First-principles data

We ran r2SCAN on Al2SrAs2O7(10-11) (R-3c, #167) (remark: may be polar) and found that its surface energy per unit area is 1.10 J/m^2.

We ran r²SCAN+rVV10 on the (10-14) surface of LaWN3 (R3c) and found that its surface energy per unit area is 1.87 J/m^2.

We ran r2SCAN on MnAs2O6(10-12) (P-31m, #162) and found that its surface energy per unit area is 0.88 J/m^2.

When UCr2O6(2-1-12) (P-31m, #162) is calculated with r2SCAN, the surface energy per unit area is 1.50 J/m^2.

We ran r2SCAN on the (210) surface of CsAu3Ga2 (Pnma) and found that its surface energy per unit area is 0.51 J/m^2.

We ran r²SCAN+rVV10 on HgY4Te3(010) (Cmmm, #65) and found that its surface energy per unit area is 0.76 J/m^2.

When the (111) surface of HfZn2Ga (P4/mmm) is calculated with r²SCAN+rVV10, the surface energy per unit area is 2.04 J/m^2.

When Ga4SrSe7(101) (Pmn21, #31) is calculated with r²SCAN+rVV10, the surface energy per unit area is 0.53 J/m^2.

When SnHgAg2TeS3(001) (Cm, #8) is calculated with r2SCAN (remark: may be polar), the surface energy per unit area is 0.70 J/m^2.

We ran r2SCAN on the (411) surface of Fe7Al (Im-3m) and found that its surface energy per unit area is 2.56 J/m^2.

When Ga3MgPr(170) (Cmcm, #63) is calculated with r2SCAN, the surface energy per unit area is 0.93 J/m^2.

When stannite-type ZnAg2GeS4(112) is calculated with r²SCAN+rVV10, the surface energy per unit area is 0.63 J/m^2.

When Y3LaS6(30-1) (P21/m, #11) is calculated with r²SCAN+rVV10, the surface energy per unit area is 0.76 J/m^2.

When the (110) surface of SrPd8Cu4 (I4/mmm) is calculated with r2SCAN, the surface energy per unit area is 1.50 J/m^2.

We ran r2SCAN on the (10-10) surface of Ti3GeC2 (P63/mmc) and found that its surface energy per unit area is 2.00 J/m^2.

When Sc3SiS2(105) (Immm, #71) is calculated with r2SCAN, the surface energy per unit area is 0.87 J/m^2.

We ran r2SCAN on the (001) surface of MnCoB (Fmmm) and found that its surface energy per unit area is 2.66 J/m^2.

When GaNi2Y2(001) (Immm, #71) (no spin) is calculated with r2SCAN, the surface energy per unit area is 1.22 J/m^2.

We ran r2SCAN on TiHf2O6(010) (Pbcn, #60) and found that its surface energy per unit area is 1.31 J/m^2.

We ran r²SCAN+rVV10 on SnAl2Cl8(101) (C2/c, #15) and found that its surface energy per unit area is 0.11 J/m^2.

We ran r2SCAN on Sc2KF7(130) (Cmmm, #65) and found that its surface energy per unit area is 0.48 J/m^2.

When InPtTb(20-21) (P-62m, #189) is calculated with r2SCAN, the surface energy per unit area is 1.22 J/m^2.

We ran r2SCAN on ZnCa2Si3(012) (Fmmm, #69) and found that its surface energy per unit area is 0.81 J/m^2.

When the (131) surface of Ta4CoC2 (Cmcm) (no spin) is calculated with r2SCAN, the surface energy per unit area is 2.77 J/m^2.

When NbO2F(010) (Cc, #9) is calculated with r2SCAN, the surface energy per unit area is 0.42 J/m^2.

We ran r2SCAN on TiZr4SiSb2(210) (I4/mcm, #140) and found that its surface energy per unit area is 1.66 J/m^2.

We ran r²SCAN+U on FeAcO3(110) (Pm-3m, #221) (remark: may be polar) and found that its surface energy per unit area is 2.62 J/m^2.

When the (011) surface of CaRhIn4 (Pmma) is calculated with r2SCAN, the surface energy per unit area is 0.86 J/m^2.

We ran r2SCAN on ZnPt2Ti3(101) (Pmma, #51) and found that its surface energy per unit area is 2.06 J/m^2.

We ran r²SCAN+rVV10 on Hf2Te3(11-20) (R-3, #148) and found that its surface energy per unit area is 0.78 J/m^2.

When the (10-12) surface of Ba2CrNbO6 (P63/mmc) is calculated with r²SCAN+U (remark: perhaps lowered by a distortion), the surface energy per unit area is 1.37 J/m^2.

We ran r2SCAN on the (001) surface of Al2GeO5 (I41/amd) (remark: may be polar) and found that its surface energy per unit area is 2.72 J/m^2.